First-principles data

## TiMnSb (space group No. 129), +3.38% shear strain between [001] and [100]
PBEsol+DMFT results
largest paramagnetic-state d-shell local moment at long times: 0.319 μ_B
largest instantaneous d-shell magnetic moment: 1.969 μ_B
quasiparticle mass enhancement 1/Z: 1.377

## CMn2 (space group No. 12), spins parallel
PBEsol+SOC results
D(E) averaged from about 0.4 eV below to about 0.4 eV above E_F: 1.012 states/eV per atom
maximum atom-resolved spin moment: 1.844 μ_B
largest magnitude of the atomic orbital moment μ_L: 0.010 μ_B